Task: estimate the harmonic transition-state theory on rev-vdW-DF2 result for the Si-transfer step from adsorbed SiCH3 to the Cu(111) surface, SiCH3* → CH3* + Si* (remark: this method missed its lab check on barriers).
Answer: base-10 logarithm of the forward reaction rate constant in s⁻¹ at 200 °C -3.1, base-10 logarithm of the forward reaction rate constant in s⁻¹ at 300 °C -0.3, base-10 logarithm of the forward reaction rate constant in s⁻¹ at 400 °C 1.6 and log10 of the reverse rate constant in s⁻¹ at 300 °C, per site at unit coverages 9.8

Q: What does harmonic transition-state theory on RPBE//rev-vdW-DF2 give for the splitting of surface-bound AlH3(N(CH3)3) into surface-bound AlH3 and N(CH3)3 fragments on the (111) face of nickel (remark: it probably has a faster way to split; no saddle, and the path may rise further)?
A: The base-10 logarithm of the forward reaction rate constant in s⁻¹ at 200 °C is 1.0, the base-10 logarithm of the forward reaction rate constant in s⁻¹ at 300 °C is 3.1, the base-10 logarithm of the forward reaction rate constant in s⁻¹ at 400 °C is 4.6, the log10 of the reverse rate constant in s⁻¹ at 300 °C, per site at unit coverages is 13.1 and the log10 of the reactive sticking coefficient at 300 °C is 0.0.

Q: What does harmonic transition-state theory on RPBE//rev-vdW-DF2 give for the surface reaction MoI2_ads → MoI_ads + I_ads on single-crystal Mo(111)?
A: The base-10 logarithm of the forward reaction rate constant in s⁻¹ at 200 °C is 8.0, the base-10 logarithm of the forward reaction rate constant in s⁻¹ at 300 °C is 8.8, the base-10 logarithm of the forward reaction rate constant in s⁻¹ at 400 °C is 9.3 and the log10 of the reverse rate constant in s⁻¹ at 300 °C, per site at unit coverages is 8.1.

Q: What does harmonic transition-state theory on optB88-vdW//rev-vdW-DF2 give for the reaction CH3C* → CH2C* + H* on Ru/Si-terminated CsCl-type RuSi(110) (remark: the same calculation in rev-vdW-DF2 missed its lab check on barriers)?
A: The base-10 logarithm of the forward reaction rate constant in s⁻¹ at 200 °C is 7.8, the base-10 logarithm of the forward reaction rate constant in s⁻¹ at 300 °C is 8.6, the base-10 logarithm of the forward reaction rate constant in s⁻¹ at 400 °C is 9.2 and the log10 of the reverse rate constant in s⁻¹ at 300 °C, per site at unit coverages is 8.7.

Task: estimate the harmonic transition-state theory on rev-vdW-DF2 result for splitting of SiH2OC(CH3)(CHC(CH3)(O))* on Ir(211) into co-product adsorbates acetylacetonate (acac*) and SiH2* (acac: acetylacetonate) (remark: this method missed its lab check on barriers; a pose with a barely broken bond is lower; the saddle has no imaginary mode on a rigid slab; the barrier may be too low, as DFT didn't follow the whole path).
Answer: base-10 logarithm of the forward reaction rate constant in s⁻¹ at 200 °C 5.9, base-10 logarithm of the forward reaction rate constant in s⁻¹ at 300 °C 7.1 and base-10 logarithm of the forward reaction rate constant in s⁻¹ at 400 °C 8.0

Task: estimate the harmonic transition-state theory on RPBE//rev-vdW-DF2 result for the reaction CH2OH* → CHOH* + H* on Si-terminated tetragonal MoSi2(112) (remark: the barrier may be too low, as DFT didn't follow the whole path).
Answer: base-10 logarithm of the forward reaction rate constant in s⁻¹ at 200 °C -3.4, base-10 logarithm of the forward reaction rate constant in s⁻¹ at 300 °C -0.6 and base-10 logarithm of the forward reaction rate constant in s⁻¹ at 400 °C 1.4

Q: What does harmonic transition-state theory on rev-vdW-DF2 give for the reaction Rh(EtCp)* + O* → Rh* + cyclo[C(CH2CH3)(O)CHCHCHCH]* on Rh(111) (remark: this method missed its lab check on barriers; the saddle is only one stage's, and another may be higher; a much lower path may exist; DFT didn't follow the whole path)?
A: The log10 of the forward rate coefficient in s⁻¹ per surface site at 200 °C, for unit coverages of the reactants is -6.8, the log10 of the forward rate coefficient in s⁻¹ per surface site at 300 °C, for unit coverages of the reactants is -3.5, the log10 of the forward rate coefficient in s⁻¹ per surface site at 400 °C, for unit coverages of the reactants is -1.2 and the log10 of the reverse rate constant in s⁻¹ at 300 °C, per site at unit coverages is 7.8.

Q: What does harmonic transition-state theory on r2SCAN+rVV10//rev-vdW-DF2 give for the reaction CH3N(C)CH2* + O* → CH3N(C)CH* + OH* on W(110) (remark: the same calculation in rev-vdW-DF2 missed its lab check on barriers)?
A: The log10 of the forward rate coefficient in s⁻¹ per surface site at 200 °C, for unit coverages of the reactants is -1.9, the log10 of the forward rate coefficient in s⁻¹ per surface site at 300 °C, for unit coverages of the reactants is 0.8, the log10 of the forward rate coefficient in s⁻¹ per surface site at 400 °C, for unit coverages of the reactants is 2.6 and the log10 of the reverse rate constant in s⁻¹ at 300 °C, per site at unit coverages is 7.1.

Task: estimate the harmonic transition-state theory on RPBE//rev-vdW-DF2 result for cleavage of bromine from surface-bound AlBr3, with AlBr2 and Br both staying adsorbed, on Al3Ta(110) terminated by aluminum.
Answer: base-10 logarithm of the forward reaction rate constant in s⁻¹ at 200 °C 9.6, base-10 logarithm of the forward reaction rate constant in s⁻¹ at 300 °C 10.2, base-10 logarithm of the forward reaction rate constant in s⁻¹ at 400 °C 10.5, log10 of the reverse rate constant in s⁻¹ at 300 °C, per site at unit coverages 11.5 and log10 of the reactive sticking coefficient at 300 °C 0.0

Task: estimate the harmonic transition-state theory on RPBE//rev-vdW-DF2 result for the reaction Mo((CH3)3CNH)N* + H* → MoN* + (CH3)3CNH2* on Mo/N-terminated β-Mo2N(001) (remark: the saddle is only one stage's, and another may be higher; DFT didn't follow the whole path).
Answer: log10 of the forward rate coefficient in s⁻¹ per surface site at 200 °C, for unit coverages of the reactants -7.2, log10 of the forward rate coefficient in s⁻¹ per surface site at 300 °C, for unit coverages of the reactants -3.7, log10 of the forward rate coefficient in s⁻¹ per surface site at 400 °C, for unit coverages of the reactants -1.2 and log10 of the reverse rate constant in s⁻¹ at 300 °C, per site at unit coverages 4.7

Task: estimate the harmonic transition-state theory on RPBE//rev-vdW-DF2 result for CCHC* dissociation into CHC* and C* on Ru(10-11).
Answer: base-10 logarithm of the forward reaction rate constant in s⁻¹ at 200 °C 10.0, base-10 logarithm of the forward reaction rate constant in s⁻¹ at 300 °C 10.5, base-10 logarithm of the forward reaction rate constant in s⁻¹ at 400 °C 10.9 and log10 of the reverse rate constant in s⁻¹ at 300 °C, per site at unit coverages 3.3

Task: estimate the harmonic transition-state theory on rev-vdW-DF2 result for the reaction SiBr3CH3* → SiBr3* + CH3* on Si-terminated tetragonal WSi2(112) (remark: this method missed its lab check on barriers).
Answer: base-10 logarithm of the forward reaction rate constant in s⁻¹ at 200 °C -1.9, base-10 logarithm of the forward reaction rate constant in s⁻¹ at 300 °C 0.8, base-10 logarithm of the forward reaction rate constant in s⁻¹ at 400 °C 2.7, log10 of the reverse rate constant in s⁻¹ at 300 °C, per site at unit coverages -10.6 and log10 of the reactive sticking coefficient at 300 °C -11.9